Calculated properties

Compound	Symmetry	Case	Method	Remark	Result
indium phosphide (InP)	F-43m	periodically ordered alloy containing 1 N_P per 8 P lattice sites, neutral In8P7N cell of symmetry F-43m, in tension along [111], other stresses relaxed	HSE06 on r²SCAN geometries	not checked against measurements; the functionals may not fail in the same way; earlier instabilities weren't tested	tensile σ_ideal (estimated at r2SCAN ε_peak) 10.1 GPa
Ru	P63/mmc	ordered alloy with Co on 1 of 16 Ru sites, neutral Ru15Co cell of symmetry P-6m2, in tension along [0001], other stresses relaxed	RPBE	not checked against measurements; may be of another magnetic state; earlier instabilities weren't tested; the pure host has one before its peak	tensile σ_ideal (first true-stress peak) 35.3 GPa; nominal tensile strain at the stress maximum 10 %; Δσ_ideal/σ_ideal(pure host) -11.4 %
titanium aluminide (TiAl)	P4/mmm	L10 structure, in tension along [101], other stresses relaxed	GGA-PBEsol	the same calculation in r2SCAN missed its lab check	tensile σ_ideal (first true-stress peak) 13.0 GPa
aluminum nitride (AlN)	P6_3mc	periodically ordered alloy containing 1 Bi_N per 8 N lattice sites, wurtzite structure, neutral Al8N7Bi cell of symmetry P3m1, in tension along [0001], other stresses relaxed	RPBE	not checked against measurements; earlier instabilities weren't tested; the crystal gives way abruptly	tensile σ_ideal (first true-stress peak) 17.0 GPa; nominal tensile strain at the stress maximum 8.8 %